DFT results

orthorhombic AcAg$_{2}$BS$_{4}$ [I222], -1.2% [100] uniaxial strain / HSE06 / lowest optical phonon at the zone centre (negative if imaginary): 25.25 cm⁻¹
monoclinic LaHS$_{2}$ [P2$_{1}$/m], -3% [100] uniaxial strain / HSE06 / lowest optical phonon at the zone centre (negative if imaginary): 68.40 cm⁻¹
monoclinic Hf$_{2}$GeS$_{4}$Se$_{2}$ [Cm], at the lattice parameters of Hf$_{2}$ZrS$_{4}$Se$_{2}$ / SevenNet-0+D3(BJ) (machine-learned potential) / lowest optical phonon at the zone centre (negative if imaginary): 53.40 cm⁻¹
cubic CsKS [F-43m] / GGA-PBEsol / lowest optical phonon at the zone centre (negative if imaginary): 90.22 cm⁻¹ / mean electronic relative permittivity: 3.423 / long-wavelength refractive index (mean over directions): 1.850 / birefringence (extraordinary less ordinary index): 0.000
tetragonal Pd$_{2}$InHf [P4/mmm], at the lattice parameters of Pd$_{2}$InAl / HSE06 / lowest optical phonon at the zone centre (negative if imaginary): 118.5 cm⁻¹
monoclinic AuPS$_{2}$ [Cm], uniaxial strain ∥ [001]: +2.4%, transverse dimensions constant / PET-OMAD-S+D3(BJ) (machine-learned potential) / lowest optical phonon at the zone centre (negative if imaginary): 72.53 cm⁻¹
orthorhombic Al$_{2}$O$_{3}$ [Pnnm] / GGA-PBEsol / lowest optical phonon at the zone centre (negative if imaginary): 52.85 cm⁻¹
hexagonal SrSi$_{2}$ [P6$_{3}$mc] / PET-MAD-S 1.6 (machine-learned potential) / lowest optical phonon at the zone centre (negative if imaginary): 72.56 cm⁻¹
trigonal KRhO$_{2}$ [P-3m1] / r²SCAN / lowest optical phonon at the zone centre (negative if imaginary): 103.2 cm⁻¹
hexagonal NbCu$_{2}$ [P6/mmm] / HISS+SOC / lowest optical phonon at the zone centre (negative if imaginary): 107.3 cm⁻¹
trigonal ZrHfNbN$_{3}$ [P3m1] / PET-OMat-S (machine-learned potential) / lowest optical phonon at the zone centre (negative if imaginary): 113.9 cm⁻¹
tetragonal PbCl$_{4}$ [I-42m] / rVV10 / lowest optical phonon at the zone centre (negative if imaginary): 56.16 cm⁻¹
D022 TaPt3 [I4/mmm], on the lattice of VPt3 / GGA-PBEsol / lowest optical phonon at the zone centre (negative if imaginary): 145.6 cm⁻¹
Nb4Ir4Ga2BiSb [I-4] / HSE06 / lowest optical phonon at the zone centre (negative if imaginary): 94.91 cm⁻¹
wurtzite AlSb, ε$_{biax}$ = -0.75% in the (0001) plane / r²SCAN / lowest optical phonon at the zone centre (negative if imaginary): 50.87 cm⁻¹ / mean lattice thermal conductivity at 300 K: 50.26 W/(m K) / lattice thermal conductivity across the c axis at 300 K: 50.40 W/(m K) / lattice thermal conductivity along the c axis at 300 K: 49.98 W/(m K) / mean lattice thermal conductivity at 300 K with a single isotope of each element: 52.18 W/(m K) [experiment: AlSb (F-43m): thermal conductivity = 60 W/(m K) (298 K, undoped); unstrained AlSb (F-43m): thermal conductivity = 0.6 W/(cm K) (298 K, lattice part); unstrained AlSb (cubic, F-43m): thermal conductivity = 0.57 W/(cm K), or 57 W/(m K) (300 K)]
YLu3S8 [P1], on the lattice of YSc3S8 / GGA-PBEsol / lowest optical phonon at the zone centre (negative if imaginary): 56.41 cm⁻¹ / mean electronic relative permittivity: 8.045 / long-wavelength refractive index (mean over directions): 2.836
Y2SnS4 [C2/m] / HSE06 / lowest optical phonon at the zone centre (negative if imaginary): 26.50 cm⁻¹
orthorhombic HfGeO$_{4}$ [Pmmm] / r²SCAN / lowest optical phonon at the zone centre (negative if imaginary): 58.26 cm⁻¹
trigonal Ru$_{2}$NiAl$_{3}$ [P-3m1], ε$_{biax}$ = +3% in the (0001) plane / SevenNet-0 (machine-learned potential) / lowest optical phonon at the zone centre (negative if imaginary): 53.83 cm⁻¹
orthorhombic BaSrCu$_{3}$O$_{5}$ [Amm2], ε$_{biax}$ = -3% in the (001) plane / GGA-PBEsol / lowest optical phonon at the zone centre (negative if imaginary): 59.08 cm⁻¹
tetragonal MgGeSb$_{2}$ [I-42d], at 1.5 GPa / r²SCAN / lowest optical phonon at the zone centre (negative if imaginary): 44.49 cm⁻¹
tetragonal CuO [P4$_{2}$/mmc] / vdW-DF / lowest optical phonon at the zone centre (negative if imaginary): 153.1 cm⁻¹
trigonal Li$_{2}$Nb$_{2}$Se$_{3}$S [P3m1] / HSE06 / lowest optical phonon at the zone centre (negative if imaginary): 48.00 cm⁻¹
Hg3CdS2Se2 [Cmm2] / GGA-PBEsol / lowest optical phonon at the zone centre (negative if imaginary): 19.31 cm⁻¹